1. intragranular diffusion of Ge in bulk Ru: RPBE (remark: the same calculation in r2SCAN missed its lab check) migration barrier of the Ge_Ru–V_Ru complex 1.91 eV